First-principles data

compound  space group  theory  formation energy [eV per atom]
AgCo6In4Pd  Pmm2  SevenNet-0 (machine-learned potential)  0.17
delafossite silver aluminate  R-3m  SevenNet-l3i5 (machine-learned potential)  -1.96
MgHfO3  R3c  DFT (PBE)  -3.29
CrFeV2  P4/mmm  SevenNet-l3i5 (machine-learned potential)  -0.16